With r2SCAN+U+rVV10, we obtain for MnGe5Cl12 in C2/m an average electron effective mass of 0.59 m₀.
Calculations on antiperovskite K3OBr with r2SCAN+rVV10 yield an average electron effective mass of 0.40 m₀.
Calculations on Tl2Cu2ZrS4 in C2/m with r2SCAN yield an average electron effective mass of 0.60 m₀.
Calculations on NaLiBeF4 in Pnma with r2SCAN yield an average electron effective mass of 0.70 m₀.
Calculations on C19H15NO2 in P-1 with r2SCAN+rVV10 yield an average electron effective mass of 4.50 m₀.
With r2SCAN, we obtain for CsK2LaV2O8 in P2_1/m an average electron effective mass of 18.00 m₀.
With r2SCAN+rVV10, we obtain for C18H20Cl6N2O2Pt in P-1 an average electron effective mass of 1.70 m₀.
Calculations on Li4NiTaO6 in C2 with r2SCAN+U yield an average electron effective mass of 4.30 m₀.
Calculations on KVAsI6 in P312 with r2SCAN+U+rVV10 yield an average electron effective mass of 1.30 m₀.
Calculations on K2LiCuF6 in Fm-3m with r2SCAN yield an average electron effective mass of 7.90 m₀.
With r2SCAN+U, we obtain for Co2GeO3 in P-1 an average electron effective mass of 2.10 m₀.
Calculations on HgPdSe2 in C2/m with r2SCAN+rVV10 yield an average electron effective mass of 0.28 m₀.